DFT results

Task: estimate the GGA-PBEsol result for hexagonal AgRb5Te3 (P-62m, no. 189).
Answer: volume 47 Å³ per atom